DFT results

Calculations on Te vacancy in Mg2Cd2TeSe3 (space group C2) (in the growth that favours it most) with r2SCAN+rVV10 with HSE06 band edges (remark: further charges may be stable) yield an energy of formation for net charge +2 with the electron chemical potential at the VBM of -0.48 eV, an energy of formation for net charge +1 with the electron chemical potential at the VBM of 1.04 eV and an energy of formation for net charge 0 with the electron chemical potential at the VBM of 1.83 eV.
Calculations on a random solid solution of BxGa1−xP (x = 0.923) (space group F-43m) with r2SCAN yield an energy of mixing of 67.0 meV/atom, a regular solution parameter Ω of 1.888 eV per shared site, a density of 3.14 g/cm^3 and a volume expansion relative to Vegard's rule of 0.1 %.
Calculations on a vacant Y site (Va_{Y}) in SbSe3Y (space group P21/m) (in the growth that favours it most) with r2SCAN+rVV10 with HSE06 band edges (remark: further charges may be stable) yield a ΔHf (EF = E_VBM + Eg/2) of 0.53 eV.
With r2SCAN+rVV10, we obtain for C8H18Cd2Cl4N2O6 (space group P21/c) an exfoliation energy per unit area of 31.8 meV Å⁻², an E_exf per atom of 41 meV/atom, a monolayer ionization energy of 6.86 eV, a monolayer EA of 2.16 eV and a layer thickness z_max − z_min from atomic coordinates of 9.60 Å.